First-principles data

AuCuIn4 (space group #123) by SevenNet-l3i5 (machine-learned potential) -> V/N 23.5 A^3/atom
V3N2 (space group #167) by PBEsol -> V/N 9.6 A^3/atom
HfZrTi2As2 (space group #63) by r2SCAN -> V/N 17.5 A^3/atom
Sr6AlSb2 (space group #189) by PBEsol -> V/N 36.3 A^3/atom
NiCu5 (space group #38) by PBEsol -> V/N 11.1 A^3/atom
MgSc2In (space group #47) by r2SCAN+SOC -> V/N 22.6 A^3/atom
CsAgBiCl6 (space group #5) by r2SCAN -> V/N 36.2 A^3/atom
MgCd2ZnTeS3 (space group #8) by SCAN+rVV10 -> V/N 25.0 A^3/atom
Cr4Ga (space group #87) by r2SCAN -> V/N 11.8 A^3/atom
TiVRuSi2 (space group #26) by SG4 -> V/N 13.7 A^3/atom
SrLa3Zn2 (space group #123) by PET-OMat-S (machine-learned potential) -> V/N 33.0 A^3/atom
BaMnRhAs2 (space group I-4m2) by PBEsol -> V/N 20.4 A^3/atom
CaMgRu2O6 (space group #149) by HSE06 (remark: not the ground state; doubtful) -> V/N 12.1 A^3/atom
K4In4As3P (space group #1) by HSE06 -> V/N 30.8 A^3/atom
barium orthogermanate (space group #11) by LDA -> V/N 16.9 A^3/atom
Ag3SiTe4 (space group #121) by MACE-MPA-0 (machine-learned potential) -> V/N 31.8 A^3/atom
Hf2Au2In (space group P42/mnm) by PET-OMat-S (machine-learned potential) -> V/N 20.2 A^3/atom
Nb8Rh (space group #139) by r2SCAN -> V/N 17.5 A^3/atom
SnSb3 (space group #166) by PET-MAD-S 1.6 (machine-learned potential) -> V/N 30.9 A^3/atom
Zr2PdZn2 (space group #127) by PBEsol -> V/N 17.3 A^3/atom
Co3NiCu4 (space group #42) by PBEsol -> V/N 10.9 A^3/atom
ordered CdS0.75Se0.25 (space group #47) by r2SCAN+D4 -> V/N 20.8 A^3/atom
CdSn2S3 (space group #44) by LDA (remark: doubtful) -> V/N 22.3 A^3/atom
InAl2GaP3Sb (space group #6) by HSE06 -> V/N 23.7 A^3/atom
HgB2C8N8 (space group #164) by MACE-MPA-0+D3(BJ) (machine-learned potential) -> V/N 18.8 A^3/atom
La4Y2Sb3P (space group #38) by r2SCAN -> V/N 30.3 A^3/atom
Y3CuPd3Ga4 (space group #44) by PET-MAD-S 1.6 (machine-learned potential) -> V/N 18.6 A^3/atom
BaBi2O6 (space group #162) by HSE06 -> V/N 17.3 A^3/atom
Cs2AgAuBr5Cl (space group Fmm2) by r2SCAN -> V/N 33.6 A^3/atom
Li3CdTi4Al4Ga4 (space group #42) by HSE06 -> V/N 15.6 A^3/atom
CaSn2S3 (space group #139) by r2SCAN+SOC -> V/N 24.2 A^3/atom
LiB6C (space group #38) by PET-MAD-S 1.6 (machine-learned potential) -> V/N 7.4 A^3/atom